Calculated properties

Ga3In3P2Sb4 [Cm], aluminum-for-indium substitution (AlIn) (site 3 of 3), 1 in 9 by BEEF-vdW => DOS within ~0.4 eV of E_F 0.108 states/eV per atom
CePdP [P63/mmc] by HSE06 hybrid DFT => magnetization M 0.3 μ_B/atom
Co2NiTe4 [I4_1/amd] by rMS-RPBEl => DOS within ~0.4 eV of E_F 0.408 states/eV per atom
Zn3Cu2Sc2 [C2/m] by PET-OMat-S (machine-learned potential) => volume per atom 16 Å³ per atom